First-principles data

PBEsol run on Ag10P2S8ICl3 (No. 8) finished: formation energy per atom = -0.28 eV/atom